Formula  System  Method  Remark  Stored energy of the relaxed damage [eV]
InGaZnO4  O primary knock-on atom (PKA), layered, Ga/Zn-ordered structure, axes b < a < c, bonded to 3 In and 1 Zn, 182-atom cell at 0 K, kicked along [0.04 1 0.49], 31° from pointing at a bonded neighbour, on a line that passes 1.1 Å from the O atom 2.6 Å ahead, one trajectory after a recoil of 20.6 eV  r2SCAN meta-GGA  not checked against measurements  5.98